DFT results

r²SCAN+U run on Fe₃O₁₆P₄V (Pm) finished: elastic constant C11 = 134 GPa, elastic constant C12 = 7.4 GPa, elastic constant C13 = 52.5 GPa, elastic constant C22 = 139 GPa, elastic constant C23 = 3.0 GPa, elastic constant C33 = 167 GPa
r²SCAN+rVV10 shifted to the HSE06 gap run on InSnF3 (P21/m) finished: long-wavelength limit of the optical refractive index n∞ = 2.16, optical dielectric constant = 4.66, optical constant n at 589 nm = 2.39, optical birefringence (λ → ∞) = 0.381, birefringence at 589 nm = 0.709, direct optical absorption onset E_onset at 1 μm⁻¹ = 2.54 eV